Computed values

Task: estimate the r²SCAN result for Sn2Ag8Mg (C2/m).
Answer: DOS within ~0.4 eV of EF 0.261 states/eV per atom

Task: estimate the PBEsol result for a neutral missing tin atom (V(Sn)) in Sn2ScLa9 (P4/mmm) (simulation box of 24 atoms).
Answer: DOS within ~0.4 eV of EF 1.407 states/eV per atom

Task: estimate the PBEsol+DMFT result for Ba2ScRuO6 (Fm-3m) (remark: not the ground state).
Answer: largest long-lived d-shell local moment in the paramagnetic state 2.333 μ_B and maximum instantaneous local moment of a d shell 2.653 μ_B

Q: What does PBEsol give for a neutral Nb vacancy (14-fold site) in Nb3VRu4 (P4/mmm) (32-atom cell, from the pure elements)?
A: The formation energy is 2.06 eV.